First-principles data

crystal & symmetry & theory & remark & formation energy referenced to the Fm-3m phases of BaSrHf2O6 and BaSrZr2O6 [meV per atom] \\
\hline
ZrHfSrBaO6 & F-43m, no. 216 & MACE-MPA-0 (machine-learned potential) & doubtful: the cell and its end members may not have kept one structure & 0.424 \\